We ran GGA-PBE on B<sub>5</sub>N<sub>6</sub>Sb (space group P-6m2, no. 187) and found that its electronic DOS in a window of about ±0.4 eV centered on the Fermi energy is 0.146 states/eV per atom.
We ran PET-MAD-S 1.6 (machine-learned potential) on In<sub>2</sub>Na<sub>2</sub>S<sub>3</sub> (space group C2/m, no. 12) (+1.6% biaxial strain in the (010) plane) and found that its V/N is 25.1 Å³/atom.
We ran GGA-PBE on Be<sub>3</sub>CdS<sub>2</sub>Se<sub>2</sub> (space group R3m, no. 160) and found that its CBM effective mass is 0.37 m_0.
When AuSe<sub>2</sub>Tl (space group I-4m2, no. 119) (-1% biaxial strain in the (001) plane) is calculated with optB88-vdW, the V/N is 26.6 Å³/atom.
We ran MACE-MPA-0 (machine-learned potential) on BiLiO<sub>3</sub> (space group R-3c, no. 167) and found that its elastic stiffness c44 is 55.82 GPa, its Poisson's ratio from the Hill-averaged bulk and shear moduli is 0.292, its longitudinal acoustic velocity (polycrystalline average) is 4.955 km s⁻¹, its shear sound speed (polycrystalline) is 2.684 km s⁻¹ and its θ<sub>D</sub>^el is 384.3 K.
When HfN<sub>3</sub>NbZr (space group P3m1, no. 156) is calculated with PET-OMAD-S (machine-learned potential), the polycrystalline shear modulus in the Voigt-Reuss-Hill approximation is 140.5 GPa, the isotropic Young's modulus in the Voigt–Reuss–Hill (VRH) scheme is 357.1 GPa, the elastic stiffness c11 is 427.8 GPa, the elastic stiffness c12 is 142.3 GPa, the elastic stiffness c13 is 202.6 GPa and the elastic stiffness c33 is 384.7 GPa.
We ran GGA-PBE on a 2D sheet of As and found that its computed band gap E<sub>g</sub> is 0.79 eV.
We ran PW91 on a 2D sheet of GaTe (on the lattice of GaSe) and found that its CBM effective mass is 0.27 m_0.
When As<sub>2</sub>In<sub>4</sub>PSb (space group Amm2, no. 38) is calculated with optB88-vdW, the V/N is 30.9 Å³/atom.
We ran PET-MAD-S 1.6 (machine-learned potential) on PbTe<sub>2</sub>Zn (space group P-4m2, no. 115) (remark: doubtful: the cell is unstable against strain in DFT) and found that its elastic stiffness c11 is 45.93 GPa, its elastic stiffness c12 is 19.85 GPa, its elastic stiffness c13 is 30.35 GPa, its elastic stiffness c33 is 56.27 GPa and its elastic stiffness c44 is -31.93 GPa.
We ran PBEsol+D3(BJ) on Al<sub>5</sub>InN<sub>6</sub> (space group Cm, no. 8) and found that its CBM effective mass is 0.31 m_0.
We ran HSE06@PBE on Cl<sub>12</sub>InK<sub>4</sub>Ta (space group R-3m, no. 166) and found that its computed band gap E<sub>g</sub> is 3.25 eV.
We ran optB88-vdW on GeO<sub>8</sub>Si<sub>3</sub> (space group Immm, no. 71) (at 2 GPa) and found that its computed lowest direct band-gap energy E<sub>dir</sub> is 4.065 eV.
When Mg<sub>3</sub>O<sub>4</sub>Zn (space group P4/mmm, no. 123) (at 10 GPa) is calculated with PBE0+D3(BJ)-ATM, the computed lowest direct band-gap energy E<sub>dir</sub> is 6.584 eV.
We ran PBE+D3(BJ) on MoReS4 (space group P-3m1) (at 4 GPa) and found that its change in cell volume is -5.779 %.
We ran revPBE+D3(BJ) on Ge<sub>2</sub>N<sub>2</sub>O (space group Cmc2<sub>1</sub>, no. 36) (-2% biaxial strain in the (010) plane) and found that its m<sub>h</sub>* (harmonic average over directions) is 1.599 m_0, its elastic strain energy is 7.054 meV per atom and its direction-averaged in-plane stress σ<sub>ip</sub> (positive for tension) is -4.399 GPa.
We ran vdW-DF-C09 on O<sub>6</sub>Pb<sub>2</sub>TiZr (space group Amm2, no. 38) (+2% uniaxial strain along [100], other dimensions held) and found that its computed lowest direct band-gap energy E<sub>dir</sub> is 2.183 eV.
We ran optB88-vdW on Al<sub>2</sub>BiLaO<sub>6</sub> (space group I-42m, no. 121) (+1.5% biaxial strain in the (001) plane, other dimensions held) and found that its computed band gap E<sub>g</sub> is 2.44 eV.
When Ru2PtCuAl2 (space group P4/mmm, no. 123) is calculated with GGA-PBE (remark: doubtful), the Drude plasma frequency for light polarized along c is 3.877 eV and the product of resistivity and electron mean free path along the c direction is 15.83 10⁻¹⁶ Ω m².
When Cu<sub>2</sub>Sn<sub>2</sub>Th (space group P4/nmm, no. 129) (+2% biaxial strain in the (001) plane) is calculated with optB86b-vdW (remark: doubtful), the electronic DOS in a window of about ±0.2 eV centered on the Fermi energy is 0.353 states/eV per atom.
When GaSbTe3 (space group Cm) (at 1 GPa) is calculated with DFT-LDA, the V/N is 28.1 Å³/atom.
When CuNi<sub>2</sub> (space group I4/mmm, no. 139) is calculated with r2SCAN+rVV10 (remark: doubtful: it includes the strain energy of another functional's geometry), the formation energy is 0.06 eV atom⁻¹.
When Sn5STe4 (space group I4/mmm) (-0.75% uniaxial strain along [001]) is calculated with PET-OMAD-S (machine-learned potential), the V/N is 29.3 Å³/atom.
When SSeSn<sub>4</sub>Te<sub>2</sub> (space group P2/m, no. 10) (+3% biaxial strain in the (001) plane, other dimensions held) is calculated with GGA-PBEsol, the computed band gap E<sub>g</sub> is 0.00 eV.